Computed values

amorphous TaHfSiOx (Ta:Hf:Si = 57:36:7) was studied in r2SCAN+rVV10 (remark: a learned potential made the glass; this method failed its lab check; its conductivities tend to be low), where its 600 K thermal conductivity by the Allen-Feldman (AF) method equals 0.812 W/mK.

Within r2SCAN+rVV10, amorphous AlTiOx (Al:Ti = 87:13) (remark: a learned potential made the glass; this method failed its lab check; its conductivities tend to be low) is found to have a 600 K thermal conductivity by the Allen-Feldman (AF) method of 1.83 W/mK.